Calculated properties

crystal	case	functional	remark	lowest formation energy plus long-range migration barrier (charge +2) [eV]
oxygen vacancy in amorphous InGaZnO4 (cooling rate 3 K/ps)	structure 2, 168 atoms per cell, E_F = E_C, μ = ½E(O2)	HSE06 (relaxed in HSE06)	a learned potential made the glass; not checked against measurements; corrected for the glass's own relaxation	4.00